{"compound": "MeSH adsorbed on hydroxylated monoclinic ZrO2(-111), with 4.5 bridging OH per nm²", "system": "coverage 0.75 per nm², intact", "method": "r²SCAN+rVV10", "remark": "at best metastable, as a reacted form is lower in r2SCAN+rVV10", "length of the shortest adsorbate-to-surface S-Zr bond [Å]": 2.85, "shortest hydrogen bond donated by the adsorbate's S-H group, H···O distance [Å]": 2.20, "largest Δd(S-H) on adsorption [Å]": 0.009, "largest Δd(C-H) on adsorption [Å]": 0.001, "largest Δd(S-C) on adsorption [Å]": 0.000}